| Crystal | Symmetry | Theory | Formation energy [eV per atom] |
|---|---|---|---|
| AsBa₂KO₁₂Rb₂W₂ | P1̄, No. 2 | r²SCAN0 | -2.43 |
| DyHg₂Sc | Fm3̄m, No. 225 | r²SCAN | -0.54 |